When Mn substituting for Al at the coincidence interface of RuAl(110) with N-terminated TiN(111) (one solute atom per 1.64 nm², with TiN strained 1.7% and -1.2% to fit a 13:21 surface-cell match at 11.3° rotation) is calculated with DFT (r2SCAN) (remark: not checked against measurements; an idealized interface, with no sites tried inside the TiN), the segregation energy from a substitutional site in bulk RuAl (negative if bound) (most stable site) is -0.15 eV. We ran DFT (r2SCAN) on phosphorus on Al sites in the RuAl(110) / Ta-terminated WC-type TaN(0001) coincidence interface (substituting on the most open Al site, one solute atom per 1.51 nm², matched at 6:10 surface cells, rotated by 24.7°, TaN strained by 1.6% and -0.5%) (remark: not checked against measurements; an idealized interface, with no sites tried inside the TaN) and found that its segregation energy from a substitutional site in bulk RuAl (negative if bound) is 0.29 eV. We ran DFT (r2SCAN) on Al on a Ru site at the metastable structure of the coincident-site interface of RuAl(110) with α-quartz SiO2(0001) (O termination) (antisite at the Ru site under greatest compression, one antisite per 1.26 nm², 10:6 surface-cell ratio, relative rotation 0°, SiO2 under 1.1% and -1% strain) (remark: not checked against measurements; an idealized interface, with no sites tried inside the SiO2; the partner has distorted; the clean interface may be only metastable; may not be fully relaxed; the host has moments that may be an artifact; the interface was relaxed in a higher electronic state) and found that its segregation energy from a substitutional site in bulk RuAl (negative if bound) is 0.29 eV.